* a-InGaZnO4 (cooling rate 270 K/ps), In atom (bonded to 6 O; 2.21 Å from the defect) at an O vacancy holding one H (charge +1; as H on metal; the missing O was bonded to 1 In and 2 Zn; nearest metals Zn at 1.8 Å, In at 2.2 Å, Zn at 2.3 Å, In at 2.8 Å and Ga at 3.1 Å): r2SCAN meta-GGA (remark: such values missed their lab check, which had only other elements; a learned potential made the glass; includes a lasting rearrangement of the glass; the sign means little, as η is near 1) ¹¹⁵In NQCC (C_Q) -211 MHz, quadrupolar asymmetry parameter ηQ 0.90